formula	case	method	remark	calculated change in E$_g$ with doping (host-like valence edge to host-like conduction edge) [eV]
c-SrTiO$_3$:La (Pm-3m) with La_Sr on 6.25% of Sr sites, 1.0×10²¹ cm⁻³	periodic dopants in the neutral charge state, lattice vectors of the r2SCAN-relaxed undoped host, spin-orbit effects omitted	DFT-r2SCAN	the same calculation in HSE06 missed its lab check; forms that distort the whole host were lower	0.116
GaN (P63mc) with As on 1.39% of the N sites (6.1×10²⁰ cm⁻³)	periodic array of neutral dopants, at the undoped r2SCAN lattice, no spin-orbit coupling	DFT-r2SCAN	the same calculation in HSE06 missed its lab check; other states lie between the host-like edges	-0.018
beryllium-doped AlAs (F-43m) with a dopant concentration of 3.4×10²⁰ atoms/cm³ (1.56% of the aluminum replaced)	periodic dopants in the neutral charge state, lattice vectors of the r2SCAN-relaxed undoped host, spin-orbit effects omitted	LAK on r2SCAN geometries	the same calculation in HSE06 missed its lab check	-0.023
c-SrTiO$_3$:Zr (Pm-3m) with Zr_Ti on 12.5% of Ti sites, 2.1×10²¹ cm⁻³	periodic dopants in the neutral charge state, lattice vectors of the r2SCAN-relaxed undoped host, spin-orbit effects omitted	DFT-r2SCAN	the same calculation in HSE06 missed its lab check; forms that distort the whole host were lower	0.108
Si$_3$Ge in the P-4m2 structure with 2.08% substitution of Ge by N (2.5×10²⁰ cm⁻³)	ordered alloy host, neutral dopants in a periodic supercell, lattice fixed at undoped r2SCAN values, C$_s$ site, without spin-orbit coupling	LAK on r2SCAN geometries	not checked against measurements; another form is close in energy, and other methods may prefer it; other states lie between the host-like edges	-0.022
InAlP$_2$ in the P-4m2 structure with 3.12% substitution of In by Ge (3.4×10²⁰ cm⁻³)	ordered alloy, periodically repeated neutral dopants, lattice constants fixed at the undoped r2SCAN values, no SOC	DFT-r2SCAN	not checked against measurements	-0.019
silicon-doped AlAs (F-43m) with a dopant concentration of 6.8×10²⁰ atoms/cm³ (3.12% of the aluminum replaced)	periodic dopants in the neutral charge state, lattice vectors of the r2SCAN-relaxed undoped host, spin-orbit effects omitted	TASK on r2SCAN geometries	the same calculation in HSE06 missed its lab check	-0.066
AlP (F-43m) with O on 6.25% of the P sites (1.5×10²¹ cm⁻³)	periodic array of neutral dopants, at the undoped r2SCAN lattice, site symmetry 3m, no spin-orbit coupling	TASK on r2SCAN geometries	not checked against measurements; other states lie between the host-like edges	0.103
W-doped Zn$_2$SnO$_4$ (P$_{4122}$), 25% W_Sn, 3.1×10²¹ cm⁻³	periodic dopants in the neutral charge state, lattice vectors of the r2SCAN-relaxed undoped host, spin-orbit effects omitted	HSE06 on r2SCAN geometries	this method missed its lab check; other states lie between the host-like edges	0.285
2H-MoS$_2$ (space group P63/mmc) with Hf replacing 4.17% of the Mo atoms (7.7×10²⁰ cm⁻³)	layered bulk, periodic dopants (q = 0), undoped r2SCAN+rVV10 cell, w/o SOC	TASK on r2SCAN+rVV10 geometries	not checked against measurements; the band edge that is followed isn't the host's outermost in this method; its carriers just fill a band of the ordered array, and might be free in a random alloy	-0.098
anatase-phase TiO$_2$ (space group I41/amd) with 6.25% of the Ti atoms replaced by Si (1.8×10²¹ cm⁻³)	periodic dopants in the neutral charge state, lattice vectors of the r2SCAN-relaxed undoped host, spin-orbit effects omitted	LAK on r2SCAN geometries	the same calculation in HSE06 missed its lab check; other states lie between the host-like edges	0.003
In-doped wurtzite CdS (P6₃mc) with In on 1.39% of the Cd sites (2.8×10²⁰ cm⁻³)	neutral dopant repeated periodically, cell clamped at the dopant-free r2SCAN+rVV10 lattice, SO coupling ignored	LAK on r2SCAN geometries	the same calculation in HSE06 missed its lab check	-0.034
InAlP$_2$ (P-4m2) with 6.25% of the P sites occupied by S (1.4×10²¹ cm⁻³)	ordered alloy, periodically repeated neutral dopants, lattice constants fixed at the undoped r2SCAN values, no SOC	HSE06 on r2SCAN geometries	this method missed its lab check	-0.009